1. Al4Nb2Y (space group No. 139), neutral yttrium antisite on the aluminum site, 28-atom supercell: r2SCAN (remark: doubtful: the average over energy may be far from the value at the Fermi level itself, and can even change the other way) N(E) within ~0.4 eV of EF 0.547 states/eV per atom
2. ZnPt5Sc2, thin film exposing the (100) face, about 8 Å thick, orientation given in the ordered crystal's axes, with iridium in place of the outermost platinum: PBEsol N(E) within ~0.2 eV of EF 0.539 states/eV per atom